Computed values

free-standing (100) slab of tetragonal (P42/nmc) Hf₀.₅Zr₀.₅O₂ with 8 cation layers, cations ordered in alternating Hf and Zr planes, 3 HCl added to each face of the 37 Å² surface cell, Miller indices for a 3.6 × 3.6 × 5.2 Å cell; one-shot HSE06 on r2SCAN+rVV10 orbitals and geometries (remark: not checked against measurements; some molecules are loosely bound and turn easily; sensitive to the arrangement of H; the k-mesh can miss a band edge); ionisation energy (mean of both faces) 8.49 eV; electron affinity (mean of both faces) 3.27 eV; theoretical band gap (counting any surface states) 5.21 eV